Computed values

Calculations on a neutral aluminum monovacancy in ordered Sc0.5Ga0.25Al0.25N (space group I-4) (32-atom cell, from the pure elements) with DFT (r2SCAN) yield a defect formation energy of 10.03 eV. With DFT (r2SCAN), we obtain for the (110) face of C2Ge3 (space group Imm2) (11.4 Å film) a calculated band gap of 0.29 eV. With hybrid DFT (HSE06), we obtain for the (001) surface of WV2O6 (space group P42/mnm) (4.3 Å film) (remark: doubtful: it includes the strain energy of another functional's geometry) a surface energy of 1.60 J/m2. With r²SCAN+SOC, we obtain for the (001) face of AuZn (space group P213) (5.0 Å film) a work function of 4.69 eV.